Computed values

monoclinic PtZrP₂Br₂ [#6]; vdW-DF-cx (remark: doubtful: it includes the strain energy of another functional's geometry); formation energy -0.8 eV per atom
trigonal In₂PSb [#156]; DFT (PBE); volume 32 Å³ per atom
tetragonal bismuth oxytelluride (Bi₂O₂Te) [#139]; DFT (PBE) (remark: without LO-TO splitting); highest zone-center phonon 382 cm⁻¹
aluminum monoselenide (AlSe), two-dimensional (2D) nanosheet; PBE0@PBE; calculated band gap 3.4 eV
orthorhombic Sc₂LuN₃ [#71], +2.4% axial strain along [001] at fixed cross-section; DFT (PBE); calculated band gap 0.0 eV
monoclinic Hg₆TeS₂Se₃ [#5]; DFT (PBE); volume 31 Å³ per atom
rhombohedral magnesium germanium nitride (MgGeN₂) [#160], +1% (0001) biaxial strain; DFT (PBE); volume 13 Å³ per atom
cubic Y₃GaN₄ [#215]; SevenNet-l3i5 (machine-learned potential); volume 17 Å³ per atom